At the r2SCAN+rVV10 level, HfSiAs [P4/nmm] shows a shear modulus μ of 89 GPa and a Young's modulus of 219 GPa.

According to DFT-r2SCAN, Ba₂YAg₅Se₆ [C2/m] has a net magnetic moment μ of 0.00 μB per atom.

According to DFT-PBEsol, the (111) facet of Zr₅AlSn₂ [I4/mcm] has a work function of 3.97 eV.

At the DFT-r2SCAN level, the (001) facet of TaAs [I4₁md] shows a surface energy σ of 2.32 J m-2.

At the DFT-r2SCAN level, Mn₃N [P6₃22] shows a net magnetic moment μ of 0.00 μB per atom.

At the DFT-HSE06 level, NaP₄N₇ [C2/c] shows a κ_lat (a axis, 300 K, HSE06 BTE) of 12.12 W/(m K), a HSE06-BTE κl ∥ b at 300 K of 16.49 W/(m K), a c-axis lattice thermal conductivity at 300 K from the Boltzmann transport equation with HSE06 of 28.74 W/(m K), a MFP below which phonons contribute 50% of κ_lat at 300 K (HSE06, BTE) of 82.0 nm, a mean phonon thermal conductivity κph at 300 K for isotopically pure material (Boltzmann transport, HSE06) of 18.73 W/(m K) and a four-phonon scattering rate normalized to the total rate for heat-carrying phonons at 300 K (BTE at the HSE06 level) of 10.1 %.

At the DFT-r2SCAN level, Sr3Ga2As4 [C2/c] (temperature: 600, carriers: holes, doping: 19) shows a hole drift mobility along the second-best axis at T = 600 K from AMSET of 16 cm²/Vs, a POP share of the total hole scattering rate at 600 K (pure crystal) of 99 %, an inverse hole lifetime due to polar phonons in the impurity-free crystal at 600 K of 148.1 per ps, a hole mobility at p = 10¹⁹ cm⁻³ and 600 K (AMSET) of 24 cm²/Vs, a p-type conductivity at p = 10¹⁹ cm⁻³ and 600 K (AMSET) of 39 S/cm and a doping-optimised p-type AMSET power factor along the most favourable axis at 600 K of 6.1 μW/(cm K²).

According to DFT-r2SCAN, CaAg2S2 [P-3m1] has a crystallographic density Dx of 5.13 g/cm³, a decomposition energy ΔEd (compound minus competing phases) of 21 meV/atom and an E_coh of 3.78 eV per atom.

According to DFT-HSE06, CuMg2AlSe4 [I-42m] has a computed energy band gap of 2.77 eV.

At the HSEsol level, Zn₂SiTe₄ [I-42m] shows a static εr of 9.9.

According to HSE06+D3, CuPO3F [P-1] has a computed Eg (direct) of 3.93 eV, a crystallographic density Dx of 3.47 g/cm³ and a decomposition energy ΔEd (compound minus competing phases) of 0 meV/atom.

According to AMSET without the carriers' screening of phonons (r2SCAN's bands fitted to HSE06's, with spin-orbit coupling), nadorite (PbSbO₂Cl) has a μp at 600 K from AMSET of 2 cm²/Vs, a maximum p-type power factor at 600 K from AMSET of 2.5 μW/(cm K²), a thermoelectric power from AMSET for 10¹⁹ holes/cm³ at 600 K of 458 uV/K, a peak p-type ZT at 600 K with an assumed lattice thermal conductivity of 0.14, a hole drift mobility along the second-best axis at T = 600 K from AMSET of 1 cm²/Vs and an inverse hole lifetime due to polar phonons in the impurity-free crystal at 600 K of 686.2 per ps.